{"compound": "VSeTe", "space_group": "P-6m2", "system": "-3.6% biaxial strain in the (0001) plane", "method": "rev-vdW-DF2", "V/N [Å^3/atom]": 21.5}
{"compound": "Mo₂Ti₅C₃N₄", "space_group": "#44", "method": "PBEsol", "longest C bond length in the first coordination shell [angstrom]": 2.194}
{"compound": "PtHfS₂Se₂", "system": "sheet", "method": "LDA", "remark": "doubtful", "E_vac − E_VBM [eV]": 5.96}
{"compound": "ZnO", "space_group": "P63mc", "measured": "ZnO (hexagonal, P63mc): refractive index = 2.02 (anisotropic); ZnO (wurtzite, P63mc): electronic permittivity = 3.73 (300 K, square of refractive index)", "method": "PBEsol", "remark": "doubtful", "relative permittivity ε_r (electronic contribution, averaged over directions)": 5.973, "directionally averaged long-wavelength refractive index": 2.444}